DFT results

Q: What does RPBE//rev-vdW-DF2 give for *MoF2 → *MoF + *F on Mo(110) predosed with carbon to 10.7 atoms nm⁻² (1.12 nm² cell) (remark: the layer has a lower arrangement that the search missed; the surface itself rearranges; the layer rearranges into a higher form than its reference, and a lower one may exist; may include a further rebuilding of the surface; the saddle is mainly another motion than the bond's breaking)?
A: The energy of the transition state less that on the clean surface, both relative to the gas is -2.62 eV.